Compound & System & Theory & Remark & log10(R_Mo(110)/R_Si3N4) for uptake at 150 °C \\
\hline
bare Mo(110) versus amorphous Si3N4 with 4.3 NH2 and 4.3 NH per nm² & initial uptake of bis(tert-butylimido)bis(dimethylamido)molybdenum after the inhibitor bis(dimethylamino)dimethylsilane (100 Pa; a layer with a one-molecule gap in each cell wherever it stays), precursor at 10 Pa & transition-state theory on optB88-vdW//r2SCAN+rVV10 (no better than guessing on published processes) & r2SCAN+rVV10 missed its lab check on sticking probabilities; first steps on ideal surfaces, not a film's selectivity; one patch of a glass that a learned potential made; the slab has a lower form; this approach missed its lab check on selectivity; uptake on Mo(110) is rough & 2.7 \\